Simulation summary

Q: What does LDA on r2SCAN+rVV10 geometries give for a shorted metal-insulator-metal capacitor with WSi$_2$(110) electrodes and a wurtzite AlN(0001) dielectric (8 cation planes thick, tetragonal WSi2 strained to fit the film, abrupt single-domain model, polarized from bottom to top, with one N moved from the film's outermost layer into the electrode at the top interface, one per 75 Å², neutral cell) (remark: not checked against measurements; an electrode reconstructed)?
A: The reaction energy for nitrogen transfer from the film into the electrode is 4.07 eV.

Q: What does PBEsol with a finer k-mesh on r2SCAN+rVV10 geometries give for a shorted metal-insulator-metal capacitor with RuAl(110) electrodes and a wurtzite AlN(0001) dielectric (8 cation planes thick, CsCl-type RuAl strained to fit the film, abrupt single-domain model, polarized from bottom to top, with one N moved from the film's outermost layer into the electrode at the bottom interface, one per 83 Å², neutral cell) (remark: not checked against measurements; the electrode is strained by up to 6.2%)?
A: The reaction energy for nitrogen transfer from the film into the electrode is 1.86 eV.